Calculated properties

crystal & system & theory & remark & total energy relative to the perovskite end members (0.5 BaTiO3 + 0.5 BaZrO3) [meV per formula unit] \\
\hline
superlattice of alternating (110) layers of perovskite BaTiO3 and BaZrO3 & 1/1 cation-layer stacking, stress-free & LDA & not checked against measurements & 14.4 \\